DFT results

Crystal; Space group; System; Functional; Remark; Result; observed
FePdNi; Imm2; (010) surface, 7.0 Å film; EAM (force field); -; γ_surf 1.71 J m-2; -
AgCa(010) surface; Cmcm, no. 63; 22.8 Å thick layer; LDA; doubtful; γ_surf 0.86 J m-2; -
Ba2ZrSnO6; Fm-3m; -; WC; -; formation enthalpy -2.87 eV atom⁻¹; -
NiCoIrSi6(100) surface; Imm2, no. 44; 5.7 Å thick layer; PBEsol; -; E_vac − EF 4.93 eV; -
SnF2(001) surface; P4_12_12, no. 92; 19.3 Å thick layer; PET-OMAD-S (machine-learned potential); -; γ_surf 0.24 J m-2; -
Fe2AlCo3; P-3m1, no. 164; -; PET-OMat-S (machine-learned potential); -; formation enthalpy -0.25 eV atom⁻¹; -
RuAsP; Pmn2_1, no. 31; -; PBE; -; "calculated largest energy gap near the Fermi level 0.351 eV; calculated gap between the highest occupied and lowest unoccupied levels 0.351 eV"; RuAsP (phase not stated): optical gap = 0.8 eV (298 K, approximate, sintered powder, diffuse reflectance)
VTiO4(010) surface; Cmmm, no. 65; 6.4 Å thick layer; r2SCAN; -; IP 5.37 eV; -